Calculated properties

Compound	Case	Functional	Remark	q_Bader(O) with the core hole (hole charge included) [e]
a-HfO2 (6.7 F/nm²)	surface O atom (bonded to O and 3 Hf; 4.7 Å below the adsorbate-free surface's top heavy atom; one of 2 alike) beside reacted F2 (split into 2 × F (on Hf)), coverage 0.84 per nm²	r²SCAN on r²SCAN+rVV10 geometries	one small patch, and a learned potential made the glass; the surface is metastable, as it has a lower form; other products may be lower; less sure, as electrons probably drifted into a level that the hole pulls down	-0.41